- PrNbO4 in C2/c: r2SCAN electron effective mass 1.30 m_0
- rhombohedral NaSmTe2 in R-3m: r2SCAN+rVV10 shifted to the HSE06 gap (remark: 4f levels left out) calculated absorption onset energy minus bandgap 1.10 eV, direct absorption edge (α = 10 μm⁻¹) 2.87 eV, α_direct at λ = 589 nm 0.00 per μm, ideal solar cell efficiency η (thickness L = 0.5 μm, direct absorption) 3.7 %
- tetragonal CsBa2Co2F11 in I-4m2: r2SCAN+U shifted to the HSE06 gap refractive index extrapolated to infinite wavelength 1.54, electronic contribution to the dielectric constant 2.36, refractive index at a wavelength of 589 nm 1.56, long-wavelength birefringence 0.012, birefringence at a wavelength of 589 nm 0.011, Abbe number Vd 39
- orthorhombic Pd3Zn5 in Fmmm: r2SCAN resistivity × MFP, worst axis 12.5 ×10⁻¹⁶ Ω m²
- rhombohedral La6RhIr2Au in R3: r2SCAN occupation n_5d per Ir atom 8.0, normalized first moment of the occupied Ir 5d projected density of states about EF -2.76 eV, occupation n_5d per Au atom 9.5, normalized first moment of the occupied Au 5d projected density of states about EF -5.23 eV
- CuNiSe2 in P-1: r2SCAN 11 component of the elastic stiffness tensor in Voigt notation 128 GPa, 12 component of the elastic stiffness tensor in Voigt notation 53.9 GPa, 13 component of the elastic stiffness tensor in Voigt notation 69.3 GPa, 22 component of the elastic stiffness tensor in Voigt notation 92.4 GPa, 23 component of the elastic stiffness tensor in Voigt notation 22.3 GPa, 33 component of the elastic stiffness tensor in Voigt notation 108 GPa
- monoclinic PuSnCl5 in P2_1/m: r2SCAN+rVV10 mh* (∥ a) 18 m_0
- tetragonal Mg3NpN4 in I4/mmm: HSE06 calculated VBM–CBM gap 2.4 eV
- tetragonal Y3Ag2Au in P4/mmm: r2SCAN formation energy from the elements -0.5 eV atom⁻¹
- Sr4TiMo3O12 in P2/m: r2SCAN+U shifted to the HSE06 gap refractive index extrapolated to infinite wavelength 2.69, electronic contribution to the dielectric constant 7.25, refractive index at a wavelength of 589 nm 2.11, long-wavelength birefringence 0.320, birefringence at a wavelength of 589 nm 1.388, direct absorption edge (α = 1 μm⁻¹) 1.26 eV
- Hf2C in Fd-3m: r2SCAN zz component of the Hf electric-field-gradient tensor in its principal axis system -4.70 ×10²¹ V/m², Hf quadrupolar asymmetry parameter ηQ 0.00, Hf quadrupolar coupling constant CQ (absolute value) 383 MHz, maximum hafnium nuclear quadrupole resonance (NQR) frequency 82.1 MHz, zz component of the C electric-field-gradient tensor in its principal axis system -0.58 ×10²¹ V/m², C quadrupolar asymmetry parameter ηQ 0.00
- orthorhombic ZrFeAl3 in Pnma: r2SCAN avg. Bader vol. (Zr) 17.1 Å³, avg. Bader vol. (Fe) 27.8 Å³, avg. Bader vol. (Al) 12.4 Å³
- orthorhombic CaLaGa3O7 in Cmm2: r2SCAN distance between the nearest gallium and oxygen atoms 1.80 Å, distance between the nearest calcium and oxygen atoms 2.41 Å, distance between the nearest lanthanum and oxygen atoms 2.46 Å
- cubic Tl4Pa3NpO12 in Im-3m: r2SCAN distance between the nearest neptunium and oxygen atoms 2.16 Å, distance between the nearest protactinium and oxygen atoms 2.18 Å, distance between the nearest thallium and oxygen atoms 3.08 Å
- rhombohedral Ti3Nb3Si2 in R32: r2SCAN d ln M/d ln V 1.85, bulk modulus 160 GPa
- orthorhombic SrCuIn2 in Cmcm: r2SCAN occupation n_3d per Cu atom 9.8, normalized first moment of the occupied Cu 3d projected density of states about EF -3.21 eV, occupation n_5s per In atom 1.3, normalized first moment of the occupied In 5s projected density of states about EF -5.47 eV, occupation n_5p per In atom 2.5, normalized first moment of the occupied In 5p projected density of states about EF -2.48 eV